CdSn₄Te₅ (I4/m), (100) surface, film 14.8 angstroms in thickness by HSE06 => ionization potential 4.3 eV
BaGeO₃ (P2₁2₁2₁), (100) surface, film 6.8 angstroms in thickness by PBEsol => ionization potential 5.5 eV
Sc2O2ClBr, sheet by HSE06 (remark: doubtful) => ionization potential 8.2 eV
TlPS3 (Immm), (110) surface, 5.1 Å film by HSE06 => ionization potential 6.3 eV
Mg₂Zn₃S₄Se (Imm2), (010) surface, film 7.8 angstroms in thickness by BLYP => ionization potential 5.7 eV
TlCdSb, thin (010)-oriented layer, thickness: approx. 10 Å by r2SCAN => ionization potential 4.2 eV
CdO (P6₃/m), (101̄0) surface, film 19.7 angstroms in thickness by TM => ionization potential 5.0 eV
Cd₃Se₂Te (Imm2), (010) surface, film 6.6 angstroms in thickness by HISS => ionization potential 6.0 eV
CsNa2H2F (Immm), (010) surface, 6.9 Å film by HISS+SOC => ionization potential 5.0 eV
Ca₂In₂S₅ (P3̄m1), freestanding sheet, 1 ML by mTASK => ionization potential 6.1 eV
As₂O₃, neutral V_O center (site 2 of 3) in a sheet, supercell of 20 atoms by BLYP => ionization potential 4.9 eV
In₅N₂PAs₂ (R3m), (112̄0) surface, film 5.9 angstroms in thickness by r2SCAN+SOC => ionization potential 5.2 eV